Simulation summary

Task: estimate the DFT-LDA result for Co3Pt2Ni3 [P-4m2].
Answer: ΔHf 0.0 eV per atom

Q: What does WC give for Ta2TiCN2 [Pm] (remark: doubtful: it includes the strain energy of another functional's geometry)?
A: The ΔHf is -1.2 eV per atom.

Task: estimate the PET-MAD-S 1.6+D3(BJ) (machine-learned potential) result for Ga2 In1 N3 [No. 8].
Answer: ΔHf -0.5 eV per atom

Task: estimate the SevenNet-0 (machine-learned potential) result for Ge2 Hf1 O6 Zr1 [No. 160].
Answer: ΔHf -2.5 eV per atom

Q: What does SevenNet-0 (machine-learned potential) give for C2 Si1 Sn1 [No. 115]?
A: The ΔHf is 0.3 eV per atom.

Measurements on InN (P63mc) find a formation enthalpy of -4.8 kcal/mol (298 K).
Q: What does PET-OMat-S (machine-learned potential) give for wurtzite InN [P63mc] (remark: doubtful: it includes the strain energy of another functional's geometry)?
A: The ΔHf is 0.0 eV per atom.

Q: What does RPBE give for Cs1 Cu1 N2 Ti1 [No. 115] (remark: doubtful: it includes the strain energy of another functional's geometry)?
A: The ΔHf is -0.3 eV per atom.

Q: What does GGA-PBEsol give for C1 N3 V2 W2 [No. 25]?
A: The ΔHf is -0.7 eV per atom.

Task: estimate the MACE-MPA-0+D3(BJ) (machine-learned potential) result for Ga1 N4 Sc3 [No. 65].
Answer: ΔHf -1.6 eV per atom

Task: estimate the PET-MAD-S 1.6 (machine-learned potential) result for Ti2MoC2Si [P63mc].
Answer: ΔHf -0.8 eV per atom

Task: estimate the PW91 result for Au1 Sb3 [No. 139] (remark: doubtful: it includes the strain energy of another functional's geometry).
Answer: ΔHf 0.3 eV per atom

Q: What does revPBE give for Al1 As3 Ga5 P3 [No. 25] (remark: doubtful: it includes the strain energy of another functional's geometry)?
A: The ΔHf is -0.4 eV per atom.

Q: What does GGA-PBEsol give for cubic perovskite PbZrO3 (started as Pmmm)?
A: The ΔHf is -2.5 eV per atom.

Q: What does DFT-LDA give for Cl1 Ni3 Sb1 Y2 [No. 160] (remark: doubtful: it includes the strain energy of another functional's geometry)?
A: The ΔHf is -0.6 eV per atom.

Task: estimate the r²SCAN result for C6 Ta5 Ti1 [No. 12].
Answer: ΔHf -0.8 eV per atom

Task: estimate the MACE-MPA-0 (machine-learned potential) result for Hf1 Mo1 Se2 Te2 [No. 187] (remark: doubtful: it includes the strain energy of another functional's geometry).
Answer: ΔHf -0.8 eV per atom